First-principles data

According to r2SCAN+SOC, the (0001) surface of CoAl3 (P63/mmc) (3.7 Å film) has a specific surface energy of 1.83 J m⁻². At the PBEsol+DMFT level, YFeF6 (Fm-3m, cubic) shows a maximum long-time d-shell magnetic moment in the paramagnetic phase of 4.810 μ_B and a maximum equal-time d-shell moment of 4.828 μ_B. At the HISS level, a nanosheet of GaSe2 (P-1, triclinic) (2 layers) shows a calculated band gap Eg of 1.85 eV. At the WC level, NaMoO2 (P-1) shows a density of electronic states g(E) within roughly 0.4 eV on either side of the Fermi level of 0.016 states/eV per atom. At the PET-MAD-S 1.6 (machine-learned potential) level, BaGa (P6_3/mmc, hexagonal) shows a formation enthalpy of -0.41 eV per atom. At the r2SCAN+SOC level, a neutral Ti-on-Sb antisite (next to 2 Pd and 8 Ti) in Ti10PdSb5 (C2) (32-atom cell) shows a density of electronic states g(E) within roughly 0.4 eV on either side of the Fermi level of 0.903 states/eV per atom. At the GGA-PBEsol level, the (010) surface of Ni3Si4 (C2/m) (7.2 Å film) shows a specific surface energy of 1.94 J m⁻². At the HSE level, a (001)-oriented Pb2STe surface (C2/m, monoclinic) (7.2 Å film) shows a calculated band gap Eg of 0.44 eV. According to r²SCAN, Ca6SbP5 (P31m) has a density ρ of 2.790 g/cc, a mean NN distance of 2.672 Å, a length of lattice vector a of 7.807 Å, a c-axis lattice parameter of 5.830 Å, a mean shortest distance from P to any other atom of 2.363 Å and a mean shortest distance from Sb to any other atom of 2.556 Å. According to GGA-PBEsol, a Hf_i^{×} center in Hf6PdAs2 (P31m, trigonal) (27-atom cell, from the pure elements) has a formation energy of 3.77 eV. At the DFT-LDA level, BaSrSn2O4 (Pmm2, orthorhombic) shows a harmonic mean of the directional hole effective masses of 1.535 mₑ and a ΔE_mix vs. Pmmn SrSnO2 and Pmmn BaSnO2 of 15.43 meV/atom. According to HISS, a Ca_Sr center in SrH2O2 (Pnma, orthorhombic) (1 in 8) has a calculated widest band gap in the vicinity of the Fermi level of 6.733 eV and a calculated HOMO-LUMO gap of 6.733 eV. According to HSE, a Bi_Zr center in Hf3ZrO8 (I-42m, tetragonal) (1 in 5) (remark: doubtful: it includes the strain energy of another functional's geometry) has a substitutional energy of 9.13 eV. According to r²SCAN, Tl substituting for Sn (site 2 of 3) in SnGeTe2 (C2) (1 in 9) has a length of lattice vector a of 7.546 Å, a b-axis lattice constant of 13.64 Å, a c-axis lattice parameter of 7.601 Å, an average bond length at the dopant site (6 nearest neighbors) of 3.266 Å and a relative change in volume per atom of -0.954 %. At the HSE level, Zr substituting for Fe (4-fold site) in Fe3O4 (Fd-3m) (4.17% Zr) shows a total magnetization of the cell of 98 μ_B and a maximum local spin moment of 4.068 μ_B. According to r²SCAN, the (100) surface of YMnPdSi2 (I-4m2) (4.0 Å film) (remark: doubtful) has a spin polarisation of the electronic states near the Fermi level of 52.60 %. According to PET-OMAD-S+D3(BJ) (machine-learned potential), In2Al3Ga3Te4S4 (Cm, monoclinic) has a formation enthalpy of -0.43 eV per atom. At the rMS-RPBEl level, InGaAl2O6 (C2/c, monoclinic) shows a harmonic mean of the directional hole effective masses of 1.194 mₑ. At the GGA-PBEsol level, a Ni_Zn center in Sr3Pt7Zn2 (C2/m, monoclinic) (1 in 6) shows a substitutional energy of 0.89 eV. At the r²SCAN level, Co4FePtNi12 (P-1, triclinic) shows a formation enthalpy of -0.03 eV per atom. According to PBEsol0, InN (F-43m) has a calculated widest band gap in the vicinity of the Fermi level of 1.063 eV and a calculated HOMO-LUMO gap of 1.063 eV. Measurements on InN (F-43m) find a band gap of 0.61 eV (zincblende, direct). At the TM level, Nb4WC2N3 (P-6m2, hexagonal) shows a density of electronic states g(E) within roughly 0.4 eV on either side of the Fermi level of 0.333 states/eV per atom. At the r²SCAN level, Mg2PtAg3O6 (C2/m, monoclinic) shows a length of lattice vector a of 5.306 Å, a b-axis lattice constant of 9.192 Å, a c-axis lattice parameter of 6.399 Å, a density ρ of 7.346 g/cc, a mean NN distance of 2.024 Å and an angle β between the conventional lattice vectors a and c of 106.1 °. According to HSE, a B_i^{×} center in CaLaAuGe (F-43m, cubic) (32-atom cell, from the pure elements) (remark: doubtful: it includes the strain energy of another functional's geometry) has a formation energy of 2.02 eV. At the DFT-LDA level, Fe5Rh3 (Im-3m, cubic) shows a B0 of 226 GPa. According to GGA-PBEsol, the (110) surface of NbMo2 (I4/mmm) (11.2 Å film) has a specific surface energy of 2.96 J m⁻². According to HSE12s, a (101)-oriented Ca5Mg4Y surface (P4/mmm, tetragonal) (15.2 Å film) (remark: doubtful: it includes the strain energy of another functional's geometry) has a specific surface energy of 0.66 J m⁻². At the r²SCAN level, CoNi3Cu2Al6 (Amm2, orthorhombic) shows a density of electronic states g(E) within roughly 0.4 eV on either side of the Fermi level of 0.373 states/eV per atom. According to HSE, a S_O center (next to 2 Ta) in cubic pyrochlore Ca2Ta2O7 (1 in 28) has a substitutional energy of 4.61 eV. At the BEEF-vdW level, Fe substituting for Ru in RuIr2Cu2Al4 (C2) (1 in 4) (remark: doubtful: it includes the strain energy of another functional's geometry) shows a substitutional energy of -0.62 eV. At the HSE level, the (100) surface of CdZn2Te3 (Cmc21) (13.1 Å film) shows a valence band maximum below the vacuum level of 5.88 eV. At the LDA (VWN) level, a Zn_Ni center (site 3 of 5) in Ni12Sn3Bi (P4/mmm, tetragonal) (8.33% Zn) shows a density of electronic states g(E) within roughly 0.4 eV on either side of the Fermi level of 0.692 states/eV per atom.